Simulation summary

At the r2SCAN level, ScZnAlO4 in R3m (remark: doubtful) shows a hole eff. mass (directional harmonic avg.) of 1.857 m0. At the SevenNet-0 (machine-learned potential) level, tetragonal BaSrCa2Sb2O in I4mm ((001) biaxial strain, ε = -2.4%) shows a volume of 29.5 A^3/atom. At the rVV10 level, hexagonal phosphorus trichloride in P63 shows a volume of 28.2 A^3/atom. At the r2SCAN level, rhombohedral double perovskite Ba2BiSbO6 shows a relative permittivity εr (electronic contribution, averaged over directions) of 4.901, a n∞ (orientational average) of 2.214 and a signed birefringence (nε − nω) of -0.032. According to HISS, tetragonal AgMn2TlTe4 (silver manganese thallium telluride) in I-42m (remark: without LO-TO splitting) has a highest Γ-point phonon frequency of 187 cm^-1. At the r2SCAN level, stannite Cu2HgGeTe4 in I-42m (remark: doubtful: differences from other cells or methods may come from unequal k-meshes, smearings or other settings; without LO-TO splitting) shows a highest Γ-point phonon frequency of 221 cm^-1. According to HSE06, rhombohedral Ti-Nb-Ru compound Ti3NbRu in R3m has an incompressibility of 166 GPa. At the PET-OMat-S (machine-learned potential) level, rhombohedral Mg2YN (magnesium yttrium nitride) in R-3m shows a formation energy per atom of -0.31 eV atom⁻¹. At the PBEsol level, rhombohedral Ba3Sc4O9 (barium scandium oxide) in R-3 shows a polycrystalline shear modulus in the Voigt-Reuss-Hill approximation of 66.03 GPa, a modulus of elasticity (Hill average) of 169.6 GPa, a C11 of 241.8 GPa, a C12 of 86.20 GPa and a C13 of 62.62 GPa. According to HISS, NbTa2Mo in F-43m has a lowest zone-centre optic mode frequency (negative when imaginary) of 164.1 cm^-1. At the HSE06 level, MgAl2Se4 in I-4 (remark: without LO-TO splitting) shows a highest Γ-point phonon frequency of 378 cm^-1. At the PBEsol level, tetragonal potassium azide in P4/mmm shows a static k value of 6.4. When KN3 (I4/mcm) is measured, the static permittivity is 6.9.